Formula	Case	Functional	Remark	Calculated mean energy of the minority-spin Ge p level in the gap (above the valence band edge) [eV]	Calculated bottom of the minority-spin Ge p level in the gap (above the valence band edge) [eV]	Calculated top of the minority-spin Ge p level in the gap (above the valence band edge) [eV]	Filling of the minority-spin Ge p level in the gap [%]	Share on Ge of the minority-spin Ge p level in the gap [%]
GaN:Ge (P6₃mc) with [Ge] = 6.1×10²⁰ cm⁻³ (1.39% of N sites)	without spin-orbit coupling, periodic arrangement of neutral dopant atoms, undoped bulk r2SCAN cell dimensions	TASK on r2SCAN geometries	not checked against measurements	1.13	0.90	1.30	67	30